DFT results

Crystal & Space group & System & Method & Remark & E_form [eV atom⁻¹] \\
\hline
Pt3Ag & P4/mmm & - & BEEF-vdW & - & 0.03 \\
SrCuInSe3 & P21/m & - & PET-OMAD-S+D3(BJ) (machine-learned potential) & - & -0.92 \\
In5GaAsPSb4 & No. 8 & - & r2SCAN+D3(BJ) & - & -0.23 \\
Sr2HfSe4 & No. 55 & - & SevenNet-l3i5+D3(BJ) (machine-learned potential) & - & -1.75 \\
AuBiOSe & No. 129 & - & MACE-MPA-0+D3(BJ) (machine-learned potential) & - & -0.67 \\
K3Sr3P2Sb & No. 189 & - & SCAN & doubtful: it includes the strain energy of another functional's geometry & -0.71 \\
aluminium niobate (AlNbO4) & No. 119 & Imm2 starting structure & PBEsol & - & -2.82 \\
Ga2Al2S2TeSe3 & No. 1 & - & PBEsol+D3 & - & -0.70 \\
SrCu3Ag2 & No. 191 & - & MS2 & doubtful: it includes the strain energy of another functional's geometry & -0.01 \\
AuCuGa2Se4 & No. 121 & - & PBEsol & - & -0.35 \\
NbNi6Si & No. 187 & - & vdW-DF-cx & doubtful: it includes the strain energy of another functional's geometry & -0.32 \\
Ti3N2O3 & No. 63 & - & MACE-MPA-0 (machine-learned potential) & - & -2.47 \\